First-principles data

1. rhombohedral InAlO3 (R-3c, no. 167): r²SCAN softest optical mode frequency at q = 0 (negative if unstable) -145.1 1/cm
2. trigonal Ga6PN5 (P31m, no. 157), biaxially strained by +0.5% in the (0001) plane: GGA-PBEsol softest optical mode frequency at q = 0 (negative if unstable) 120.3 1/cm
3. tetragonal Y2ScInN4 (I4/mmm, no. 139), biaxially strained by -2% in the (110) plane: GGA-PBE softest optical mode frequency at q = 0 (negative if unstable) 99.28 1/cm
4. tetragonal KLaCr2O6 (P4/mmm, no. 123), under an applied pressure of 4 GPa: PET-OMat-S (machine-learned potential) softest optical mode frequency at q = 0 (negative if unstable) 111.5 1/cm
5. trigonal In3GaN3As (P3m1, no. 156), shear strain of +3% between the [0001] and [11-20] directions: GGA-PBEsol softest optical mode frequency at q = 0 (negative if unstable) 22.30 1/cm
6. rhombohedral MgHfBi2 (R-3m, no. 166): GGA-PBE softest optical mode frequency at q = 0 (negative if unstable) 78.23 1/cm
7. cubic Ta2MoHg (Fm-3m, no. 225): GGA-PBE softest optical mode frequency at q = 0 (negative if unstable) 111.2 1/cm
8. niobium(IV) selenide, nanosheet, isotropic in-plane strain of -0.75%: GFN1-xTB (tight binding) softest optical mode frequency at q = 0 (negative if unstable) 111.8 1/cm
9. trigonal In2GaNSb2 (P3m1, no. 156): PET-OMat-S (machine-learned potential) softest optical mode frequency at q = 0 (negative if unstable) 26.44 1/cm
10. CaGa2 (Fd-3m): GGA-PBEsol softest optical mode frequency at q = 0 (negative if unstable) 96.36 1/cm
11. MgZn2HgSe4 (Pmm2), +1% biaxial strain in the (001) plane: MACE-MPA-0 (machine-learned potential) softest optical mode frequency at q = 0 (negative if unstable) 31.29 1/cm
12. tetragonal NaAgHgTe2 (P-4m2, no. 115): AM05 softest optical mode frequency at q = 0 (negative if unstable) 26.77 1/cm
13. hexagonal lutecium (P63/mmc, no. 194), -1.5% [0001] uniaxial strain: PET-OMAD-S (machine-learned potential) softest optical mode frequency at q = 0 (negative if unstable) 67.20 1/cm
14. B2 rubidium bromide, +0.75% [110] uniaxial strain: GGA-PBEsol softest optical mode frequency at q = 0 (negative if unstable) 71.92 1/cm
15. alpha-Ta2C (P-3m1), +2.4% biaxial strain in the (0001) plane, other dimensions held: PET-MAD-S 1.6 (machine-learned potential) softest optical mode frequency at q = 0 (negative if unstable) 99.98 1/cm
16. Ge5Si3 (P3m1), +1.5% biaxial strain in the (0001) plane, other dimensions held: Tersoff (force field) softest optical mode frequency at q = 0 (negative if unstable) 77.75 1/cm
17. rhombohedral ZnGeSe2 (R-3m, no. 166): PET-MAD-S 1.6 (machine-learned potential) softest optical mode frequency at q = 0 (negative if unstable) -78.06 1/cm
18. trigonal SnSi5 (P3m1, no. 156), shear strain of +1.2% between the [0001] and [11-20] directions: PET-MAD-S 1.6 (machine-learned potential) softest optical mode frequency at q = 0 (negative if unstable) 69.17 1/cm
19. tetragonal B4Sb2AsP (P-42m, no. 111): PET-MAD-S 1.6 (machine-learned potential) softest optical mode frequency at q = 0 (negative if unstable) 126.9 1/cm
20. trigonal AlB3N2As2 (P3m1, no. 156): GFN1-xTB (tight binding) softest optical mode frequency at q = 0 (negative if unstable) 101.0 1/cm
21. Na6Cr2O8BrCl (P4mm): PET-OMat-S (machine-learned potential) softest optical mode frequency at q = 0 (negative if unstable) 32.89 1/cm
22. trigonal MoSi4C5 (P3m1, no. 156): MACE-MPA-0 (machine-learned potential) softest optical mode frequency at q = 0 (negative if unstable) 99.20 1/cm
23. orthorhombic Ga5P2As2Sb (Imm2, no. 44): GFN1-xTB (tight binding) softest optical mode frequency at q = 0 (negative if unstable) 32.34 1/cm
24. Mg4SeTe3 (P3m1), +1.5% biaxial strain in the (0001) plane, other dimensions held: GGA-PBE softest optical mode frequency at q = 0 (negative if unstable) 32.87 1/cm, average ε_∞ 5.354
25. orthorhombic InGaPSb (Pmm2, no. 25), biaxially strained by +2.4% in the (100) plane: GGA-PBE softest optical mode frequency at q = 0 (negative if unstable) 57.62 1/cm
26. monoclinic Cd4SSeTe2 (Pm, no. 6), biaxially strained by -3% in the (001) plane: Stillinger-Weber (force field) softest optical mode frequency at q = 0 (negative if unstable) 59.42 1/cm
27. w-indium(III) nitride, under an applied pressure of 1.5 GPa: GGA-PBEsol softest optical mode frequency at q = 0 (negative if unstable) 83.00 1/cm
28. tetragonal potassium niobium oxide, -0.75% [110] uniaxial strain: r²SCAN+D3(BJ)-ATM softest optical mode frequency at q = 0 (negative if unstable) -96.69 1/cm, average ε_∞ 5.086, isotropically averaged refractive index n(λ → ∞) 2.255 [experiment: unstrained KNbO3 (Amm2): electronic permittivity = 4.69, refractive index = 2.33 (at 633 nm)]
29. GeHfO4 (P21/c): GGA-PBE softest optical mode frequency at q = 0 (negative if unstable) 65.08 1/cm
30. Ca2TiSnO6 (P4/mmm): SevenNet-l3i5 (machine-learned potential) softest optical mode frequency at q = 0 (negative if unstable) -170.5 1/cm
31. NbWTe4, sheet, +1.5% biaxial strain in its plane: GGA-PBE softest optical mode frequency at q = 0 (negative if unstable) 66.37 1/cm
32. rhombohedral PtNi4 (R-3m, no. 166): EAM (force field) softest optical mode frequency at q = 0 (negative if unstable) 58.84 1/cm